transition-state theory on r²SCAN+rVV10 predicts that the reaction [C6H6N]* + InMe3 → Me* + [C6H6N]InMe2 (InMe3 = trimethylindium) at a full inhibitor layer of aniline (bound by aniline + OH* → C6H6N* + H2O; 4.2 per nm²), less one molecule per cell, on amorphous HfO2 with 6.7 OH per nm² (1.19 nm² cell, gas at 10 Pa) (remark: not checked against measurements; from a constrained structure, not a true saddle; one patch of a glass that a learned potential made; the products lie above the transition state; with estimated vibrations) has a common logarithm of the net per-site reaction rate in s⁻¹ at 150 °C, competition from other reactions ignored of -7.2, a common logarithm of the net per-site reaction rate in s⁻¹ at 250 °C, competition from other reactions ignored of -5.4 and a common logarithm of the net per-site reaction rate in s⁻¹ at 350 °C, competition from other reactions ignored of -4.8.
transition-state theory on r²SCAN+rVV10 predicts that the reaction LaCp3 → C15H14La* + H* (by C-H scission; LaCp3 = tris(cyclopentadienyl)lanthanum) at a full inhibitor layer of butanethiol (bound by BuSH → C4H9S* + ½ H2; 6.1 per nm²), less one molecule per cell, on bare W(110) (1.48 nm² cell, gas at 10 Pa) (remark: not checked against measurements; from a constrained structure, not a true saddle; the final products' energy is unknown; the inhibitors move aside, over an unknown barrier; the reference layer relaxed to a lower form; the top may be a constrained point on the way into the layer; with estimated vibrations) has a common logarithm of the net per-site reaction rate in s⁻¹ at 150 °C, competition from other reactions ignored of -38.8, a common logarithm of the net per-site reaction rate in s⁻¹ at 250 °C, competition from other reactions ignored of -32.0 and a common logarithm of the net per-site reaction rate in s⁻¹ at 350 °C, competition from other reactions ignored of -27.2.
transition-state theory on r²SCAN+rVV10 predicts that the reaction [C2H3O2]* + MoO2(acac)2 → acac* + [C2H3O2]MoO2(acac)* (MoO2(acac)2 = bis(acetylacetonato)dioxomolybdenum) at a full inhibitor layer of acetic acid (bound by AcOH + OH* → C2H3O2* + H2O; 5.4 per nm²), less one molecule per cell, on a-Al2O3 with an OH site density of 7.2 sites/nm² (supercell area 1.11 nm², p_gas = 10 Pa) (remark: not checked against measurements; from a constrained structure, not a true saddle; one patch of a glass that a learned potential made; the product can fall back, so it assumes a further step that takes 1 s; the reference layer relaxed to a lower form; the slab has a lower form; with estimated vibrations) has a common logarithm of the net per-site reaction rate in s⁻¹ at 150 °C, competition from other reactions ignored of -23.5, a common logarithm of the net per-site reaction rate in s⁻¹ at 250 °C, competition from other reactions ignored of -22.3 and a common logarithm of the net per-site reaction rate in s⁻¹ at 350 °C, competition from other reactions ignored of -21.6.
transition-state theory on ωB97M-V//r²SCAN+rVV10 gives the reaction C2H3O2* + N2H4 → AcOH + NHNH2* at a full inhibitor layer of acetic acid (bound by AcOH + OH* → C2H3O2* + H2O; 0.7 per nm²) on methylated a-SiO2 (SiOCH model) with 2.8 Si-CH3 and 1.4 OH per nm² (supercell area 1.45 nm², p_gas = 10 Pa) (remark: r2SCAN+rVV10 missed its lab check on layers' densities and losses; a higher saddle may lie on the way; one patch of a glass that a learned potential made; the slab may have a lower form) a common logarithm of the net per-site reaction rate in s⁻¹ at 150 °C, competition from other reactions ignored of -4.9, a common logarithm of the net per-site reaction rate in s⁻¹ at 250 °C, competition from other reactions ignored of -4.0, a common logarithm of the net per-site reaction rate in s⁻¹ at 350 °C, competition from other reactions ignored of -3.4 and a common logarithm of the net per-site reaction rate in s⁻¹ at 450 °C, competition from other reactions ignored of -2.9.
transition-state theory on optB88-vdW//r²SCAN+rVV10 predicts that the reaction MoO2Cl2 → MoO2Cl* + Cl* at a full inhibitor layer of acetic acid (bound by AcOH → C2H3O2* + ½ H2; 6.7 per nm²), less one molecule per cell, on clean Cu(111) (supercell area 1.48 nm², p_gas = 10 Pa) (remark: not checked against measurements; a small barrier may precede the bound state; from a constrained structure, not a true saddle; the inhibitors move aside, over an unknown barrier; the product can fall back, so it assumes a further step that takes 1 s; the top is only an upper limit; the top may be a constrained point on the way into the layer; with estimated vibrations) has a common logarithm of the net per-site reaction rate in s⁻¹ at 250 °C, competition from other reactions ignored of -4.5, a common logarithm of the net per-site reaction rate in s⁻¹ at 400 °C, competition from other reactions ignored of -6.4 and a common logarithm of the net per-site reaction rate in s⁻¹ at 550 °C, competition from other reactions ignored of -7.5.
transition-state theory on r²SCAN+rVV10 predicts that the reaction [C6H5N]H* + Si2Cl6 → [C6H5N]Si(SiCl3)Cl2* + HCl at a full inhibitor layer of aniline (bound by aniline → C6H6N* + ½ H2; 4.5 per nm²), less one molecule per cell, on clean TiN(100) (supercell area 1.78 nm², p_gas = 10 Pa) (remark: not checked against measurements; from a constrained structure, not a true saddle; with estimated vibrations) has a common logarithm of the net per-site reaction rate in s⁻¹ at 250 °C, competition from other reactions ignored of -10.4, a common logarithm of the net per-site reaction rate in s⁻¹ at 400 °C, competition from other reactions ignored of -8.4 and a common logarithm of the net per-site reaction rate in s⁻¹ at 550 °C, competition from other reactions ignored of -7.1.
transition-state theory on optB88-vdW//r²SCAN+rVV10 gives the reaction Si(OH)(OtBu)3 → Si(OH)(OtBu)2* + OtBu* (Si(OH)(OtBu)3 = tris(tert-butoxy)(hydroxy)silane) at a full inhibitor layer of butanethiol (bound by BuSH → C4H9S* + ½ H2; 5.7 per nm²) on clean Ru(0001) (supercell area 1.57 nm², p_gas = 10 Pa) (remark: not checked against measurements; a surface atom is drawn up, over an unknown barrier; from a constrained structure, not a true saddle; the final products' energy is unknown; with estimated vibrations) a common logarithm of the net per-site reaction rate in s⁻¹ at 150 °C, competition from other reactions ignored of -77.1, a common logarithm of the net per-site reaction rate in s⁻¹ at 250 °C, competition from other reactions ignored of -63.2 and a common logarithm of the net per-site reaction rate in s⁻¹ at 350 °C, competition from other reactions ignored of -53.7.